First-principles data

Task: estimate the HSE06 on r2SCAN geometries result for an O atom (bonded to 2 In, 1 Ga and 1 Zn; 2.90 Å from the defect) at an O vacancy (charge 0; the missing O was bonded to 2 In and 1 Ga; nearest metals Ga at 1.7 Å, In at 1.9 Å, In at 2.7 Å, In at 3.5 Å and In at 3.6 Å) in amorphous InGaZnO4 (remark: such values missed their lab check; a learned potential made the glass).
Answer: ¹⁷O quadrupolar coupling constant C_Q 3.08 MHz